First-principles data

[SOGGA] SnInAlSrO₆ [R3]: average electronic part of the relative permittivity = 4.274, long-wavelength refractive index n_∞ averaged over polarisation directions = 2.067, n_e − n_o = -0.013
[r2SCAN+D3(BJ)-ATM] ordered Zn₀.₅Hg₀.₅S [Pmn2₁] (remark: doubtful): average electronic part of the relative permittivity = 6.872, long-wavelength refractive index n_∞ averaged over polarisation directions = 2.621
[r2SCAN] Sr₂Ra₄Se₃S₃ [C2]: average electronic part of the relative permittivity = 4.486, long-wavelength refractive index n_∞ averaged over polarisation directions = 2.118
[PBEsol] ScRbTe₂ [P6₃/mmc] (remark: doubtful): average electronic part of the relative permittivity = 8.480, long-wavelength refractive index n_∞ averaged over polarisation directions = 2.912
[r2SCAN+D3(BJ)] BaCdSnO4 [Pmc21]: average electronic part of the relative permittivity = 4.093, long-wavelength refractive index n_∞ averaged over polarisation directions = 2.023
[N12] Sr₂BaAs₂ [P3̄m1]: average electronic part of the relative permittivity = 7.928, long-wavelength refractive index n_∞ averaged over polarisation directions = 2.816
[PBEsol] Mg2Cd4S3Se3 [P3m1] (remark: doubtful): average electronic part of the relative permittivity = 5.975, long-wavelength refractive index n_∞ averaged over polarisation directions = 2.444
[r2SCAN] CdNa₂STe [Cm]: average electronic part of the relative permittivity = 5.300, long-wavelength refractive index n_∞ averaged over polarisation directions = 2.302